DFT-PBEsol run on monoclinic LaInSe3 [P21/m, no. 11] finished: mass density = 5.668 g/cm³, nearest-neighbor distance averaged over all atoms = 2.793 Å, a-axis length = 7.838 Å, unit-cell edge length b = 4.270 Å, length of lattice vector c = 8.590 Å, interaxial angle β in the conventional cell = 90.46 ° [experimental value: LaInSe3 (hexagonal): density = 5.78 g/cm³ (directly measured density, not X-ray)]